Calculated properties

C5H16ClN2O4PPd in P-1, triclinic was studied in r2SCAN with spin–orbit coupling, where its valence spin splitting equals 0.00 meV, its valence spin splitting coefficient α equals 0.00 eV Å, its conduction spin splitting equals 0.00 meV and its conduction spin splitting coefficient α equals 0.00 eV Å. Within r2SCAN meta-GGA, Bi2ZnZr6 in P-62m, hexagonal is found to have a shear modulus of 58.2 GPa, a Young's modulus of 148 GPa, a Poisson ratio of 0.27, a density of 8.36 g/cm³, a hydrostatic bulk modulus of 107 GPa and a universal anisotropy index of 0.15. Within r2SCAN meta-GGA, Ca10Sr2Ba in Fmmm, orthorhombic is found to have a bulk modulus of 14 GPa. Zn2Au2Sr3P4 in P-3m1, trigonal was studied in r2SCAN meta-GGA, where its energy of formation equals -0.93 eV per atom. BaZr2O5 in C2/m was studied in r2SCAN meta-GGA, where its mean Bader charge (Ba) equals 1.62 e, its mean Bader charge (Zr) equals 2.61 e and its mean Bader charge (O) equals -1.37 e. Within r2SCAN meta-GGA, RhNi2Ba in R3m, rhombohedral is found to have a plasma frequency of 2.09 eV, a rms Fermi velocity of 2.21 ×10⁵ m/s, a resistivity times mean free path of 31.3 ×10⁻¹⁶ Ω m², a lowest plasma frequency of 0.75 eV, a highest plasma frequency of 2.50 eV and a resistivity times mean free path along best axis of 22.0 ×10⁻¹⁶ Ω m². Within r2SCAN meta-GGA, Rh9WTa2 in P4/mmm, tetragonal is found to have a reflectance (450 nm) of 65 %, a reflectance (550 nm) of 64 %, a reflectance (633 nm) of 63 % and a reflectance (650 nm) of 63 %. Within r2SCAN meta-GGA, Mg3Ir3Ga2 in Immm is found to have an electrons per atom (filled shells, Ir 5d) of 8.5, a band centre from the Fermi level (filled shells, Ir 5d) of -2.36 eV, an electrons per atom (filled shells, Ga 4s) of 1.1, a band centre from the Fermi level (filled shells, Ga 4s) of -7.34 eV, an electrons per atom (filled shells, Ga 4p) of 2.4 and a band centre from the Fermi level (filled shells, Ga 4p) of -4.32 eV. Within r2SCAN meta-GGA, SnNi2Ba in Pmmn, orthorhombic is found to have an elastic constant (C11) of 137 GPa, an elastic constant (C12) of 38.6 GPa, an elastic constant (C13) of 34.2 GPa, an elastic constant (C22) of 92.6 GPa, an elastic constant (C23) of 39.3 GPa and an elastic constant (C33) of 74.0 GPa. Within r2SCAN meta-GGA, Ba2AuF6 in Cmce is found to have a mean electron mass of 3.60 electron masses. chloroform in Pnma, orthorhombic was studied in HSE06 hybrid DFT, where its calculated band gap equals 6.23 eV. Within HSE06 hybrid DFT, K3LuSi3O9 in Pmn21 is found to have a calculated least direct gap of 5.52 eV, a calculated band gap with spin-orbit coupling of 5.52 eV and a calculated least direct gap with spin-orbit coupling of 5.52 eV. SrMgPt2Zn in I-4m2 was studied in r2SCAN meta-GGA, where its interband ε2 (3 eV) equals 11 and its interband ε2 (5 eV) equals 4.0. Within r2SCAN meta-GGA, KLi6RuO6 in R-3m is found to have a hole mass (in the ab plane) of 8.7 m_e and a hole mass (along c) of 20 m_e. AuRhRu2La6 in R3, rhombohedral was studied in r2SCAN meta-GGA, where its absorption of a small sphere in water (400 to 700 nm) equals 15 μm²/μm³ and its absorption of a small sphere in water (700 to 1350 nm) equals 5.0 μm²/μm³. Within r2SCAN+rVV10, C6H9ClN2O6S in P2_1, monoclinic is found to have a quadrupole coupling size (Cl) of 1.26 MHz and a highest NQR line (Cl) of 0.642 MHz. Within r2SCAN meta-GGA, Zn9AgNi2 in P4/mmm, tetragonal is found to have a width of hyperbolic range of 0.00 eV and a mean interband ε2 from 800 to 2500 nm of 14. Within HSE06 hybrid DFT, MnCs3O3 in P-1, triclinic is found to have a calculated band gap of 3.13 eV. Within r2SCAN meta-GGA, Au5Ag6Sb in C2/m, monoclinic is found to have an absorption of a small sphere in water (400 to 700 nm) of 24 μm²/μm³ and an absorption of a small sphere in water (700 to 1350 nm) of 2.3 μm²/μm³. Within r2SCAN with spin–orbit coupling, RbSrI2Br in P4/mmm is found to have a valence spin splitting of 0.00 meV, a valence spin splitting coefficient α of 0.00 eV Å, a conduction spin splitting of 0.00 meV and a conduction spin splitting coefficient α of 0.00 eV Å. BaLaCuRuO6 in P1 was studied in r2SCAN meta-GGA, where its mean electron mass equals 1.90 electron masses. Within r2SCAN+rVV10, Ta2RhS6 in C2/m is found to have a reflectance (450 nm) of 32 %, a reflectance (550 nm) of 32 %, a reflectance (633 nm) of 31 % and a reflectance (650 nm) of 31 %. Within r2SCAN meta-GGA, Sc4TeSe3 in Pmmm, orthorhombic is found to have a reflectance (450 nm) of 11 %, a reflectance (550 nm) of 29 %, a reflectance (633 nm) of 54 % and a reflectance (650 nm) of 57 %. Zn3Co2Al4O12 in C2/m was studied in r2SCAN+U, where its mean Bader basin volume (Zn) equals 10.1 Å³, its mean Bader basin volume (Co) equals 7.3 Å³, its mean Bader basin volume (Al) equals 3.2 Å³ and its mean Bader basin volume (O) equals 11.6 Å³.